{"compound": "Hf1 N1 Ti1", "space_group": "Cmmm", "method": "PBEsol", "density of states within about 0.2 eV of the Fermi level [states/eV per atom]": 0.452}
{"compound": "As1 B3 Ga1 P1 Sb2", "space_group": "Pm", "method": "r2SCAN", "formation energy [eV per atom]": 0.2}
{"compound": "Pb2 S1 Se1", "space_group": "Amm2", "method": "WC", "hole mass (harmonic mean over directions) [m_e]": 0.215}
{"compound": "Ag1 Al1 S1 Se1", "space_group": "R3m", "system": "biaxially strained by +1.5% in the (0001) plane", "method": "revPBE+D3(BJ)", "calculated band gap [eV]": 0.0}
{"compound": "AlGaB2N4", "space_group": "P-42m", "method": "MACE-MPA-0 (machine-learned potential)", "elastic constant C44 [GPa]": 170.2, "Poisson's ratio (Hill average)": 0.251, "Vickers hardness (empirical estimate) [GPa]": 20.72, "longitudinal speed of sound in a polycrystal [km/s]": 9.747, "transverse speed of sound in a polycrystal [km/s]": 5.622, "elastic Debye temperature [K]": 916.6}
{"compound": "Li2 O8 P2 V1", "space_group": "Cc", "method": "PBE+U", "volume [Å³ per atom]": 13}
{"compound": "B1 N1", "space_group": "P63/mmc", "experiment": "band gap = 6.4 eV (hexagonal, approximate)", "method": "LDA", "calculated band gap [eV]": 3.4}
{"compound": "Cl1 Sb1 Tl2", "space_group": "P-6m2", "method": "rev-vdW-DF2", "lattice constant a [Å]": 3.511, "lattice constant c [Å]": 23.09, "density [g/cm³]": 7.626, "mean distance to the nearest neighbour [Å]": 3.092}
{"compound": "Al3 Ga3 P1 Sb5", "space_group": "P3m1", "method": "LAK", "electron effective mass [electron masses]": 0.21}
{"compound": "2H-WSe2", "space_group": "P63/mmc", "system": "biaxially strained by -2.25% in the (0001) plane", "method": "rev-vdW-DF2", "energy relative to the unstrained cell [meV/atom]": 15.44, "mean in-plane stress, positive in tension [GPa]": -5.442}
{"compound": "Al1 As1 Ga1 Sb1", "space_group": "R3m", "method": "LDA", "elastic constant C13 [GPa]": 31.35, "elastic constant C33 [GPa]": 129.1, "elastic constant C44 [GPa]": 33.17, "Poisson's ratio (Hill average)": 0.252, "Vickers hardness (empirical estimate) [GPa]": 5.759, "longitudinal speed of sound in a polycrystal [km/s]": 4.864}
{"compound": "Fe11 Gd1 W1", "space_group": "Imm2", "method": "PBE+U", "volume [Å³ per atom]": 13}
{"compound": "Sn1 Te4 Ti1", "space_group": "Imma", "method": "LDA", "volume [Å³ per atom]": 29}
{"compound": "Al1 Ga1 N2", "space_group": "P3m1", "method": "r2SCAN", "remark": "doubtful: it includes the strain energy of another functional's geometry", "energy relative to the Pm structure [meV/atom]": 5.05}
{"compound": "Hf1 O8 Ti3", "space_group": "Cm", "system": "biaxially strained by -1.2% in the (010) plane", "method": "GFN1-xTB (tight binding)", "remark": "doubtful", "hole mass (harmonic mean over directions) [m_e]": 3.037}
{"compound": "N5 Nb2 Ti3", "space_group": "Immm", "method": "r2SCAN", "longest distance from N to its first shell of neighbours [Å]": 2.221}
{"compound": "VNCl", "space_group": "Cmmm", "system": "at 6 GPa", "method": "HSE06", "largest spin moment on one atom [μB]": 1.136}
{"compound": "Mn2PtNi5", "space_group": "Pmmm", "method": "SCAN", "magnetic moment [μB per atom]": 1.4}
{"compound": "Ca1 Fe1 H3", "space_group": "Pm-3m", "method": "LDA", "remark": "doubtful", "density of states within about 0.2 eV of the Fermi level [states/eV per atom]": 0.333, "spin polarisation near the Fermi level [%]": -24.60}
{"compound": "Al3 C5 Ta3", "space_group": "P63/mmc", "method": "r2SCAN", "density of states within about 0.4 eV of the Fermi level [states/eV per atom]": 0.246}
{"compound": "S2 Se2 V1 Zr1", "space_group": "Pm", "method": "PBE+D3(BJ)", "volume [Å³ per atom]": 20}
{"compound": "cubic K3Bi", "space_group": "Fm-3m", "system": "+2% uniaxial strain along [110]", "method": "SevenNet-l3i5+D3(BJ) (machine-learned potential)", "remark": "without LO-TO splitting", "highest zone-center phonon [cm⁻¹]": 116}
{"compound": "WNbO4", "space_group": "Cmmm", "system": "-1.5% uniaxial strain along [010]", "method": "SCAN", "density of states within about 0.2 eV of the Fermi level [states/eV per atom]": 0.466}
{"compound": "Ge5 Si4 Sn1", "space_group": "Cm", "system": "biaxially strained by +2.4% in the (010) plane", "method": "PBE", "volume [Å³ per atom]": 24}